Na1 Nb1 Se3 (space group R-3, #148) | r2SCAN | cell volume per atom 26.2 A^3/atom
Al1 In2 Mg1 (space group I-4m2, #119), (001) in-plane biaxial strain of +3% | TM | cell volume per atom 21.7 A^3/atom
HBr phase III (space group Cmc21), at 1 GPa | LDA | lowest q = 0 optical phonon frequency ν_opt (minus sign if imaginary) 56.64 1/cm
Au1 Bi2 K5 (space group R-3m, #166) | PBEsol | cell volume per atom 37.7 A^3/atom